* second intermediate in the aqueous cleavage of the Si-B bond of SiF3-BH3⁻ (a cluster model of boron-doped silicon) by HF, 3 further explicit waters, etchant at 1 mol/L, associative path; at this point: adduct: B3LYP-D4/C-PCM d(Si–B) for the bond to the leaving group 2.149 Å
* third transition state in the aqueous cleavage of the Si-B bond of SiF3-BH3⁻ (a cluster model of boron-doped silicon) by HF2⁻, 3 further explicit waters, etchant at 1 mol/L, associative path; at this point: Si-B breaks: B3LYP-D4/C-PCM (remark: continuum solvation is poor at so high a charge) d(Si–B) for the bond to the leaving group 2.556 Å, abs(ν$_{imag}$) 89 1/cm